DFT results

With HSEsol, we obtain for the complex formed by the Si vacancy and H at an interstitial site in alpha-quartz silicon(IV) oxide (most stable configuration of each charge state) (remark: depends on the cell's size; not checked against measurements) a pressure derivative of the (+1/0) level position above the valence-band maximum of 57 meV/GPa and a pressure coefficient of the (+1/0) transition level relative to the conduction band, as depth below the CBM of 47 meV/GPa.
Calculations on the complex formed by a Sr dopant on a La site and a Sr dopant on a La site in rhombohedral lanthanum aluminium oxide (R-3c) (most stable configuration of each charge state) with DFT (r2SCAN) (remark: rough, as the host's stress is far from linear; the pair may not be bound; depends on the cell's size; one charge would lose its carrier to a band; not checked against measurements) yield a pressure derivative of the (0/-2) level position above the valence-band maximum of -14 meV/GPa and a pressure coefficient of the (0/-2) transition level relative to the conduction band, as depth below the CBM of 8 meV/GPa.